[r²SCAN+SOC] Zr₄HfC₄ (zirconium hafnium carbide) [No. 87]: density of states within about 0.2 eV of the Fermi level = 0.249 states/eV per atom
[r2SCAN meta-GGA] TaCo₆Cu intermetallic [No. 123]: density of states within about 0.2 eV of the Fermi level = 0.681 states/eV per atom, spin polarisation near the Fermi level = -85.56 %, largest spin moment on one atom = 1.819 μB
[r2SCAN meta-GGA] NbV₂Ge (niobium vanadium germanide) [No. 40]: density of states within about 0.2 eV of the Fermi level = 1.276 states/eV per atom
[HSE06 hybrid DFT] La2Ir4GaPb3 [P-4m2]: density of states within about 0.2 eV of the Fermi level = 0.492 states/eV per atom
[rVV10] Co₂Ga₂Se₅ (cobalt gallium selenide) [No. 164], P = 4.5 GPa (remark: doubtful): density of states within about 0.2 eV of the Fermi level = 0.271 states/eV per atom
[r2SCAN meta-GGA] Mo₃W₃Si₂ (molybdenum tungsten silicide) [No. 155], under biaxial strain of -1% in the (0001) plane (remark: doubtful): density of states within about 0.2 eV of the Fermi level = 0.425 states/eV per atom
[LDA+U+SOC] HfRhIn₅ intermetallic [No. 123]: density of states within about 0.2 eV of the Fermi level = 0.423 states/eV per atom
[GGA-PBEsol] Heusler Co₂FeGe, under biaxial strain of -1% in the (110) plane (remark: doubtful: the average over energy may be far from the value at the Fermi level itself, and can even change the other way): density of states within about 0.2 eV of the Fermi level = 1.122 states/eV per atom